Calculated properties

## gas-phase reaction Mo((CH3)3CN)2(N(CH3)2)2 + SiH3OH → Mo((CH3)3CNH)((CH3)3CN)(N(CH3)2)2(OSiH3), second reactant: a molecular model of a lone silanol, in its smallest model; surface modeled: silica
transition-state theory with Eckart tunneling on PBE0-D3(BJ)//ωB97X-D3(BJ) results
remark: not checked against measurements
log10 of the rate constant in cm³ molecule⁻¹ s⁻¹ (100 °C, high-pressure limit): -17.7
log10 of the rate constant in cm³ molecule⁻¹ s⁻¹ (200 °C, high-pressure limit): -17.3
log10 of the rate constant in cm³ molecule⁻¹ s⁻¹ (300 °C, high-pressure limit): -17.1
log10 of the rate constant in cm³ molecule⁻¹ s⁻¹ (400 °C, high-pressure limit): -16.9

## gas-phase reaction SiH2Cl2 + CH3CH2OH → SiHCl2OCH2CH3 + H2
transition-state theory with Eckart tunneling on CCSD(T)//ωB97X-D3(BJ) results
remark: the same calculation in ωB97M-V missed its lab check on rates
log10 of the rate constant in cm³ molecule⁻¹ s⁻¹ (100 °C, high-pressure limit): -30.5
log10 of the rate constant in cm³ molecule⁻¹ s⁻¹ (200 °C, high-pressure limit): -27.3
log10 of the rate constant in cm³ molecule⁻¹ s⁻¹ (300 °C, high-pressure limit): -25.2
log10 of the rate constant in cm³ molecule⁻¹ s⁻¹ (400 °C, high-pressure limit): -23.6

## gas-phase reaction GeCl(OH)3 + H2O → Ge(OH)4 + HCl
transition-state theory with Eckart tunneling on PW6B95-D3(BJ)//ωB97X-D3(BJ) results
remark: the same calculation in ωB97M-V missed its lab check on rates
log10 of the rate constant in cm³ molecule⁻¹ s⁻¹ (100 °C, high-pressure limit): -21.5
log10 of the rate constant in cm³ molecule⁻¹ s⁻¹ (200 °C, high-pressure limit): -20.1
log10 of the rate constant in cm³ molecule⁻¹ s⁻¹ (300 °C, high-pressure limit): -19.2
log10 of the rate constant in cm³ molecule⁻¹ s⁻¹ (400 °C, high-pressure limit): -18.5

## ligand redistribution ZrCl4(g) + GeH4(g) → ZrHCl3(g) + GeH3Cl(g)
transition-state theory with Eckart tunneling on PW6B95-D3(BJ)//ωB97X-D3(BJ) results
remark: not checked against measurements
log10 of the rate constant in cm³ molecule⁻¹ s⁻¹ (100 °C, high-pressure limit): -31.9
log10 of the rate constant in cm³ molecule⁻¹ s⁻¹ (200 °C, high-pressure limit): -27.9
log10 of the rate constant in cm³ molecule⁻¹ s⁻¹ (300 °C, high-pressure limit): -25.3
log10 of the rate constant in cm³ molecule⁻¹ s⁻¹ (400 °C, high-pressure limit): -23.4

## ligand redistribution W(CH3)F5(g) + Al(CH3)3(g) → W(CH3)2F4(g) + Al(CH3)2F(g)
transition-state theory with Eckart tunneling on r²SCAN-D4//ωB97X-D3(BJ) (ωB97X-V for some structures) results
remark: not checked against measurements; in ωB97M-V at 300 °C it's limited by collisions, so only an upper bound; overstated, as the saddle lies below the reactants
log10 of the rate constant in cm³ molecule⁻¹ s⁻¹ (100 °C, high-pressure limit): -9.5
log10 of the rate constant in cm³ molecule⁻¹ s⁻¹ (200 °C, high-pressure limit): -9.5
log10 of the rate constant in cm³ molecule⁻¹ s⁻¹ (300 °C, high-pressure limit): -9.5
log10 of the rate constant in cm³ molecule⁻¹ s⁻¹ (400 °C, high-pressure limit): -9.8

## gas-phase reaction Ir(CH3O)2F4 + CH3OH → Ir(CH3O)3F3 + HF
transition-state theory with Eckart tunneling on PW6B95-D3(BJ)//ωB97X-D3(BJ) results
remark: the same calculation in ωB97M-V missed its lab check on rates; strong spin-orbit coupling is left out
log10 of the rate constant in cm³ molecule⁻¹ s⁻¹ (100 °C, high-pressure limit): -30.5
log10 of the rate constant in cm³ molecule⁻¹ s⁻¹ (200 °C, high-pressure limit): -26.9
log10 of the rate constant in cm³ molecule⁻¹ s⁻¹ (300 °C, high-pressure limit): -24.5
log10 of the rate constant in cm³ molecule⁻¹ s⁻¹ (400 °C, high-pressure limit): -22.8

## gas-phase reaction Si(CH3)4 + HI → SiI(CH3)3 + CH4
transition-state theory with Eckart tunneling on CCSD(T)//ωB97X-D3(BJ) results
remark: the same calculation in ωB97M-V missed its lab check on rates; its basis overbinds saddles with such heavy atoms, so the barrier is probably too low
log10 of the rate constant in cm³ molecule⁻¹ s⁻¹ (100 °C, high-pressure limit): -33.3
log10 of the rate constant in cm³ molecule⁻¹ s⁻¹ (200 °C, high-pressure limit): -28.9
log10 of the rate constant in cm³ molecule⁻¹ s⁻¹ (300 °C, high-pressure limit): -26.0
log10 of the rate constant in cm³ molecule⁻¹ s⁻¹ (400 °C, high-pressure limit): -24.0

## the gas-phase protolysis NiCp(NO) + HCOOH → Ni(HCOO)(NO) + CpH
transition-state theory with Eckart tunneling on PBE0-D3(BJ)//ωB97X-D3(BJ) results
remark: the same calculation in ωB97M-V missed its lab check on rates; spin-contaminated; part of the path wasn't followed, so the barrier may be higher
log10 of the rate constant in cm³ molecule⁻¹ s⁻¹ (100 °C, high-pressure limit): -23.4
log10 of the rate constant in cm³ molecule⁻¹ s⁻¹ (200 °C, high-pressure limit): -21.2
log10 of the rate constant in cm³ molecule⁻¹ s⁻¹ (300 °C, high-pressure limit): -19.8
log10 of the rate constant in cm³ molecule⁻¹ s⁻¹ (400 °C, high-pressure limit): -18.7

## gas-phase insertion pathway from RhH(CO)4 + SiHCl to Rh(SiH2Cl)(CO)4
transition-state theory with Eckart tunneling on CCSD(T)//ωB97X-D3(BJ) results
remark: the same calculation in ωB97M-V missed its lab check on rates; may be far slower at low pressure; its basis overbinds saddles with such heavy atoms, so the barrier is probably too low
log10 of the rate constant in cm³ molecule⁻¹ s⁻¹ (100 °C, high-pressure limit): -12.3
log10 of the rate constant in cm³ molecule⁻¹ s⁻¹ (200 °C, high-pressure limit): -12.7
log10 of the rate constant in cm³ molecule⁻¹ s⁻¹ (300 °C, high-pressure limit): -13.0
log10 of the rate constant in cm³ molecule⁻¹ s⁻¹ (400 °C, high-pressure limit): -13.1

## gas-phase reaction SnCl2I2 + HI → SnClI3 + HCl
transition-state theory with Eckart tunneling on PBE0-D3(BJ)//ωB97X-D3(BJ) results
remark: the same calculation in ωB97M-V missed its lab check on rates
log10 of the rate constant in cm³ molecule⁻¹ s⁻¹ (100 °C, high-pressure limit): -21.7
log10 of the rate constant in cm³ molecule⁻¹ s⁻¹ (200 °C, high-pressure limit): -20.0
log10 of the rate constant in cm³ molecule⁻¹ s⁻¹ (300 °C, high-pressure limit): -18.9
log10 of the rate constant in cm³ molecule⁻¹ s⁻¹ (400 °C, high-pressure limit): -18.1

## gas-phase reaction WBr5 + H2O2 → W(OOH)Br4 + HBr
transition-state theory with Eckart tunneling on PW6B95-D3(BJ)//ωB97X-D3(BJ) results
remark: the same calculation in ωB97M-V missed its lab check on rates; strong spin-orbit coupling is left out
log10 of the rate constant in cm³ molecule⁻¹ s⁻¹ (100 °C, high-pressure limit): -17.8
log10 of the rate constant in cm³ molecule⁻¹ s⁻¹ (200 °C, high-pressure limit): -17.1
log10 of the rate constant in cm³ molecule⁻¹ s⁻¹ (300 °C, high-pressure limit): -16.7
log10 of the rate constant in cm³ molecule⁻¹ s⁻¹ (400 °C, high-pressure limit): -16.3

## the gas-phase ligand exchange TaF5 + BBr3 → TaBrF4 + BBr2F
transition-state theory with Eckart tunneling on PW6B95-D3(BJ)//ωB97X-D3(BJ) results
remark: not checked against measurements; part of the path wasn't followed, so the barrier may be higher; overstated, as the saddle lies below the reactants
log10 of the rate constant in cm³ molecule⁻¹ s⁻¹ (100 °C, high-pressure limit): -14.2
log10 of the rate constant in cm³ molecule⁻¹ s⁻¹ (200 °C, high-pressure limit): -14.3
log10 of the rate constant in cm³ molecule⁻¹ s⁻¹ (300 °C, high-pressure limit): -14.4
log10 of the rate constant in cm³ molecule⁻¹ s⁻¹ (400 °C, high-pressure limit): -14.4

## gas-phase reaction In(CH3)2F + HF → In(CH3)F2 + CH4
transition-state theory with Eckart tunneling on CCSD(T)//ωB97X-D3(BJ) results
remark: the same calculation in ωB97M-V missed its lab check on rates; its basis overbinds saddles with such heavy atoms, so the barrier is probably too low
log10 of the rate constant in cm³ molecule⁻¹ s⁻¹ (100 °C, high-pressure limit): -17.9
log10 of the rate constant in cm³ molecule⁻¹ s⁻¹ (200 °C, high-pressure limit): -16.9
log10 of the rate constant in cm³ molecule⁻¹ s⁻¹ (300 °C, high-pressure limit): -16.1
log10 of the rate constant in cm³ molecule⁻¹ s⁻¹ (400 °C, high-pressure limit): -15.6

## gas-phase reaction SiH2ClCH3 + H2 → SiH3Cl + CH4
transition-state theory with Eckart tunneling on PW6B95-D3(BJ)//ωB97X-D3(BJ) results
remark: the same calculation in ωB97M-V missed its lab check on rates
log10 of the rate constant in cm³ molecule⁻¹ s⁻¹ (100 °C, high-pressure limit): -50.1
log10 of the rate constant in cm³ molecule⁻¹ s⁻¹ (200 °C, high-pressure limit): -42.2
log10 of the rate constant in cm³ molecule⁻¹ s⁻¹ (300 °C, high-pressure limit): -37.0
log10 of the rate constant in cm³ molecule⁻¹ s⁻¹ (400 °C, high-pressure limit): -33.3

## gas-phase reaction CH3C(O)OH + SiCl(OSiH3)3 → HCl + Si(OSiH3)3(OC(O)(CH3)), second reactant: a molecular model of a chloride; surface modeled: silica
transition-state theory with Eckart tunneling on r²SCAN-D4//ωB97X-D3(BJ) results
remark: not checked against measurements
log10 of the rate constant in cm³ molecule⁻¹ s⁻¹ (100 °C, high-pressure limit): -25.3
log10 of the rate constant in cm³ molecule⁻¹ s⁻¹ (200 °C, high-pressure limit): -23.4
log10 of the rate constant in cm³ molecule⁻¹ s⁻¹ (300 °C, high-pressure limit): -22.1
log10 of the rate constant in cm³ molecule⁻¹ s⁻¹ (400 °C, high-pressure limit): -21.1

## ligand redistribution WH(O)F3(g) + AlH3(g) → WH2(O)F2(g) + AlH2F(g)
transition-state theory with Eckart tunneling on PW6B95-D3(BJ)//ωB97X-D3(BJ) (ωB97X-V for some structures) results
remark: not checked against measurements; in ωB97M-V at 300 °C it's limited by collisions, so only an upper bound; overstated, as the saddle lies below the reactants; the pair may be trapped as a complex
log10 of the rate constant in cm³ molecule⁻¹ s⁻¹ (100 °C, high-pressure limit): -9.4
log10 of the rate constant in cm³ molecule⁻¹ s⁻¹ (200 °C, high-pressure limit): -9.3
log10 of the rate constant in cm³ molecule⁻¹ s⁻¹ (300 °C, high-pressure limit): -9.3
log10 of the rate constant in cm³ molecule⁻¹ s⁻¹ (400 °C, high-pressure limit): -9.2